Simulation summary

compound	case	theory	remark	result
amorphous InGaZnO$_4$ with a low mass density of 5.53 g cm⁻³	O atom (bonded to 1 In and 2 Ga; 2.86 Å from the defect) at an O vacancy holding one H (charge -1; as H on metal; the missing O was bonded to 1 Ga and 2 Zn; nearest metals Ga at 1.8 Å, Zn at 2.1 Å, Zn at 2.6 Å, In at 2.9 Å and Ga at 3.1 Å)	HSE06 on r2SCAN geometries	such values missed their lab check; a learned potential made the glass; the structure isn't a minimum in HSE06; it may ionize in a larger cell; metals trap two of the electrons, and in HSE06 such forms are almost never as stable as charge +1; includes a lasting rearrangement of the glass	quadrupole coupling C_Q of ¹⁷O 5.43 MHz
a-HfO$_2$ with an OH site density of 6.7 sites/nm²	tetrakis(ethylmethylamido)hafnium adsorbed on a full inhibitor layer of acetylacetone (enol) (bound by Hacac + OH* → C5H7O2* + H2O; 3.3 per nm²), 10 Pa gas pressure, 1.19 nm² cell	transition-state theory on r2SCAN+rVV10	not checked against measurements; crowded by its periodic images; one patch of a glass that a learned potential made; with estimated vibrations	log10 of the equilibrium fractional coverage by the intact molecule, ignoring reactions (250 °C) -10.2
low-density amorphous SiO$_2$	one CO2 molecule, at the top of the barrier in one periodic cell's bottleneck, closest contact 3.00 Å between C of the gas and O of the glass, opening centred 3.01 Å from the nearest atom of the undisturbed structure	r2SCAN+rVV10	the glass is a bond-switching model; what the saddle joins is unconfirmed; a lower path may be missing; the top is approximate, as no saddle converged	harmonic wavenumber of the guest with the glass held still (7th highest mode) 60 cm-1; harmonic wavenumber of the guest with the glass held still (8th highest mode) 40 cm-1
the gas-phase reaction GeCl(NMe2)3 → GeCl(NMe2)2 + NMe2	-	CCSD(T)//PBE0-D3(BJ)	not checked against measurements	bond dissociation enthalpy at 298 K 312.3 kJ/mol
thermal ALD of ruthenium on Ru(0001) with RuCl4 as the precursor, followed by HI and then H2	doses: 10 Pa for 2 s then 100 Pa for 10 s then 100 Pa for 10 s, with 5 s purges	a mean-field microkinetic model on rev-vdW-DF2 (worse than guessing on published processes)	this model missed its lab check; by-products leave only because the model's crowding weakens their binding	lowest temperature of the ALD window (scanned from 50 to 400 °C) 50 °C; highest temperature of the ALD window (scanned from 50 to 400 °C) 250 °C
the reaction CCHC(C)O* → CCC(C)O* + H* on Mo(110)	-	rev-vdW-DF2	-	C-H distance in the transition state (breaking bond) 1.55 Å; magnitude of the transition state's imaginary frequency (rigid slab) 1051 cm-1; net Bader charge on the adsorbate in the transition state -2.55 e; zero-point correction to the forward barrier -0.16 eV
interstitial-O-containing asymmetric Σ27 GB in bcc W, planes (1 $\bar{4}$ 1)/($\bar{1}$1 $\bar{4}$ 5), misorientation angle 35.4°	site ranked 12 of 88 by stability with a machine-learned interatomic potential (1 = most stable), 0.78 solute atoms/nm²	RPBE	not checked against measurements	segregation energy from its most stable site in bulk W (negative if bound) -2.31 eV
neutral Ne atom interacting with a neutral Au atom in vacuum	lowest-energy state found, zero impact parameter, as a function of c.m. collision energy	scalar-relativistic PBE0	not checked against measurements	distance of closest approach (at 1000 eV) 0.529 Å; distance of closest approach (at 3000 eV) 0.3612 Å
fluorinated alpha-Al$_2$O$_3$(0001), 15.3 F/nm²	reaction AlBr2* + F* + HBr(g) → AlBr3* + HF(g) at a top Al atom (originally bonded to 3 O and 3 F), 1.37 nm^2 surface supercell	RPBE//r2SCAN+rVV10	not checked against measurements; a state may be metastable	reaction energy of the ligand's uptake -0.31 eV
2H-aluminium nitride	antimony dopant on a nitrogen site (SbN), lowest-energy configuration for each charge state	HSE	not checked against measurements	relaxation volume (charge 0) 24.0 Å³; slope of the formation energy with tensile biaxial strain in the (001) plane (charge 0) -485 meV/%; slope of the formation energy with tensile strain under uniaxial stress along [100] (charge 0) -172 meV/%